Simulation summary

trigonal SrNb2O6 (strontium metaniobate) (P-31m), -2.4% (0001) biaxial strain, out-of-plane dimension fixed
functional: hybrid DFT (HSE06)
mean NN distance: 2.018 Å
minimum distance from Nb to its nearest neighbors: 1.958 Å
largest Nb–ligand distance in the first coordination shell: 1.958 Å

rhombohedral NbMoF6 (R-3), in the VMoF6 lattice
functional: DFT (PBEsol)
remark: doubtful
mean NN distance: 2.039 Å
mean distance d_avg of the 6 nearest atoms from the Nb site: 2.038 Å

monoclinic NaGaBi (C2/m), +1.2% [100]/[010] shear strain
functional: DFT (r2SCAN)
remark: doubtful: the cell may not be fully relaxed
mean NN distance: 2.822 Å
minimum distance from Bi to its nearest neighbors: 2.822 Å
largest Bi–ligand distance in the first coordination shell: 3.282 Å

CdBr2 (cadmium(II) bromide), 2D sheet, in-plane uniaxial ε = +1%, ⊥ shortest lattice translation
functional: DFT (r2SCAN)
mean NN distance: 2.794 Å
thickness excluding van der Waals radii: 3.123 Å
minimum distance from Cd to its nearest neighbors: 2.794 Å
largest Cd–ligand distance in the first coordination shell: 2.811 Å
resulting in-plane strain in the transverse direction: -0.325 %

hexagonal molybdenum ditelluride, +1.5% (11-20) biaxial strain, out-of-plane dimension fixed
functional: r2SCAN+rVV10
mean NN distance: 2.725 Å
minimum distance from Mo to its nearest neighbors: 2.725 Å
largest Mo–ligand distance in the first coordination shell: 2.734 Å

rhombohedral PbZrO3 (lead zirconium oxide) (R-3c), in the CaZrO3 lattice
functional: hybrid DFT (HSE06)
mean NN distance: 2.136 Å
mean distance d_avg of the 3 nearest atoms from the Pb site: 2.465 Å

orthorhombic Sn3Se4 (Pbam), in the Pb3Se4 lattice
functional: DFT (PBEsol)
mean NN distance: 2.738 Å
average distance from the Sn site to its first coordination shell: 2.997 Å

trigonal Hf2Ni3CuGa2 (P3m1), +1.5% strain along the [0001] axis, no transverse cell relaxation
functional: DFT (r2SCAN)
mean NN distance: 2.497 Å
minimum distance from Ni to its nearest neighbors: 2.408 Å
largest Ni–ligand distance in the first coordination shell: 2.755 Å